At the r2SCAN+D3(BJ) level, SnCdCa$_2$F$_8$ [P4mm] shows a calculated smallest direct gap of 3.618 eV.

At the r²SCAN level, La3Pb [Pm-3m] shows a bulk modulus of 42 GPa.

According to PET-OMat-S (machine-learned potential), ordered In$_{0.6}$Al$_{0.4}$As$_{0.6}$Sb$_{0.4}$ [R3m] has a volume of 29.8 Å³/atom.

According to GGA-PBEsol, Sn$_2$LaKO$_6$ [P4/mmm] (uniaxial [001] strain of -3%) has a mean electron mass of 0.22 m_e.